Simulation summary

monoclinic bismuth indium gallium sulfide BiIn2GaS6 (P21/m), Ga vacancy (VGa), defect formation energy minimized over growth conditions / r²SCAN+rVV10 with HSE06 band edges (remark: further charges may be stable) / formation energy at the VBM for charge state +3 -0.99 eV / formation energy at the VBM for charge state +2 0.14 eV / formation energy at the VBM for charge state +1 0.79 eV / formation energy at the VBM for charge state 0 2.41 eV / formation energy at the VBM for charge state -1 3.50 eV / formation energy at the VBM for charge state -2 5.24 eV
hexagonal gallium(III) sulfide, self-trapped hole polaron / DFT (r2SCAN) / self-trapping energy 0.14 eV / energy level above the valence band maximum 0.69 eV / strain energy of the distorted lattice 0.55 eV
YIrF6 (R-3), interstitial H, in the growth that favours it most / r²SCAN with HSE06 band edges / formation energy with the Fermi level at midgap 1.41 eV
2H-copper indium oxide, Sn on the In site (SnIn), defect formation energy minimized over growth conditions / r²SCAN with HSE06 band edges / formation energy at the VBM for charge state +1 -0.40 eV / formation energy at the VBM for charge state 0 1.19 eV
HfO2 (Pca21), Al on Hf's site next to Ti on Hf's site / hybrid DFT (HSE06) (remark: Al_Hf–Ti_Hf(-8) may not be converged; some electrons of Al_Hf–Ti_Hf(-8) may be the host's own; shallow levels aren't counted) / minimum stable defect charge q -8 e
orthorhombic barium zinc fluoride Ba2ZnF6 (311) surface (Cmce), half a layer of F termination above 2 F and 2 F, from the bulk band edges / DFT (r2SCAN) / ionization potential 7.36 eV
monoclinic iron cobalt boride Fe3CoB4 (001) surface (Pm), Co termination above B and, on the other side, Fe termination above B / DFT (r2SCAN) / surface energy averaged over both terminations 2.74 J m-2 / half the trace of the mean surface stress tensor (tensile positive) 0.0 N/m
hexagonal Ti-Pt-Au-Al compound Ti2PtAuAl2 (10-12) surface (P-6m2), PtAl termination above Ti and, on the other side, AuAl termination above Ti / DFT (r2SCAN) / surface energy averaged over both terminations 1.66 J m-2 / half the trace of the mean surface stress tensor (tensile positive) 1.9 N/m
SrMg2PtAu (I4mm), (001) surface, ending in Sr over Pt / DFT (r2SCAN) / work function φ 2.45 eV
Bi2Ge2Se5 (P-3m1), Bi vacancy / r²SCAN+rVV10 with HSE06 band edges (remark: By its imaginary polar vibration the perfect crystal would distort at 0 K, and these numbers are for the undistorted form) / acceptor level (1-/0) above E_v 0.00 eV / acceptor level (1-/0) below E_c 0.79 eV / double acceptor level (2-/1-) above E_v 0.00 eV / double acceptor level (2-/1-) below E_c 0.78 eV / triple acceptor level (3-/2-) above E_v 0.01 eV / triple acceptor level (3-/2-) below E_c 0.78 eV
RbDyS2 (R-3m), Dy on Rb's site, in the growth that favours it most / r²SCAN+rVV10 with HSE06 band edges (remark: further charges may be stable) / formation energy with the Fermi level at midgap -0.21 eV
BaPr2Sc2O7 (P42/mnm), Mg on Sc's site / r²SCAN with HSE06 band edges / no. of unpaired electrons for defect charge 0 1 / no. of unpaired electrons for defect charge -1 0.00
SrAl2SiO3N2 (P212121), (001) surface, ending in O over SrAlO / DFT (r2SCAN) / energy of occupied surface states above the valence band maximum 0.57 eV / surface LUMO depth below the bulk conduction band minimum 0.76 eV / azimuthally averaged tensile surface stress 0.3 N/m
monoclinic gallium aluminum telluride GaAlTe3 (Cc), Ga vacancy (VGa) / r²SCAN+rVV10 with HSE06 band edges / zero-phonon line for electron capture in charge state 0 0.92 eV / lattice relaxation energy for electron capture by the 0 charge state 0.39 eV / mean phonon energy E_ph for capture of an electron by the 0 charge state 20 meV / lower bound on the Huang–Rhys factor S for electron capture in charge state 0 19.8 / classical barrier for nonradiative electron capture in the 0 charge state 0.18 eV / photoluminescence peak energy for radiative recombination of a conduction-band electron with the defect in charge state 0 0.53 eV
Ca2BiO2(AsO4) (Cmc21), interstitial H, in the growth that favours it most / r²SCAN with HSE06 band edges / formation energy at the VBM for charge state +1 -1.13 eV / formation energy at the VBM for charge state 0 2.40 eV / formation energy at the VBM for charge state -1 4.76 eV
AlN (aluminum nitride), complex of B on the Al site and B on the Al site (BAl–BAl) / hybrid DFT (HSE06) (remark: some electrons of B_Al–B_Al(-2) may be the host's own) / magnetic moment (q = -2) 0 μ_B
Mn4SiO4(TeO3)Br2 (P21/m) / r²SCAN+U+rVV10 / theoretical minimum direct band gap 2.86 eV / theoretical fundamental gap including spin–orbit effects 2.80 eV
tetragonal strontium silver silicide SrAg2Si2 (I4/mmm), neutral Sr vacancy (VSr), Sr-rich growth conditions / DFT (r2SCAN) / formation energy 4.02 eV
BaGa(BO3)F2 (P63/m), O on F's site / r²SCAN with HSE06 band edges / free-to-bound emission linewidth at room temperature (electron capture in charge state 0) 0.77 eV
La5ZnTe4 (I4/m), (100) surface, ending in Te over La and, on the other side, ending in LaTe over LaZn / r²SCAN+rVV10 / surface energy averaged over both terminations 0.81 J m-2 / half the trace of the mean surface stress tensor (tensile positive) 0.7 N/m
Cs2In2(Te4O10)(TeO3)2 (P-1), (012) surface, ending in O over half a plane of Te and Cs, from the bulk band edges / hybrid DFT (HSE06) / electron affinity 2.30 eV
orthorhombic indium aluminum antimonide InAl4Sb5 (010) surface (Imm2), AlSb termination above AlSb, AlSb and InSb, from the bulk band edges / r²SCAN+rVV10 / electron affinity 3.66 eV
antiperovskite Sc3InN (111) surface (Pm-3m), half a layer of N termination above Sc3In / DFT (r2SCAN) / E_surf 1.80 J m-2
triclinic Ag2Mo2O7 (silver dimolybdate) (P-1), Cd on the Ag site (CdAg), 2i site, fractional coordinates 0.23, 0.73, 0.54, in equilibrium with the competing phases the host would decompose into / r²SCAN with HSE06 band edges (remark: further charges may be stable) / formation energy at the VBM for charge state +1 -0.90 eV / formation energy at the VBM for charge state 0 1.53 eV